compound & system & method & remark & result \\
\hline
the gas-phase silylation IrH(CO)4 + SiH4 → Ir(SiH3)(CO)4 + H2 & - & r²SCAN-D4//ωB97X-D3(BJ) & not checked against measurements & singlet TS enthalpy relative to isolated reactants (T = 298 K) 215.5 kJ mol⁻¹ \\
gas-phase abstraction Ru(cymene)(tmm) + OH → Ru(cyclo[C(C(CH3)2)CHCHC(CH3)CHCH])(tmm) + H2O & cymene: p-cymene, tmm: trimethylenemethane & ωB97M-V//ωB97X-D3(BJ) & this method missed its lab check on activation energies & enthalpy barrier at 298 K with respect to the free reactants on the doublet potential energy surface -28.6 kJ mol⁻¹ \\
gas-phase reaction Si(NEtMe)4 → SiH(NEtMe)3 + MeN=CHMe & - & ωB97M(2)//PBE0-D3(BJ) & not checked against measurements & one-step enthalpic barrier at 298 K 318.9 kJ mol⁻¹ \\
gas-phase reaction GeMe3(NHEt) → GeHMe3 + HN=CHMe & - & CCSD(T)//PBE0-D3(BJ) & not checked against measurements & one-step enthalpic barrier at 298 K 308.0 kJ mol⁻¹ \\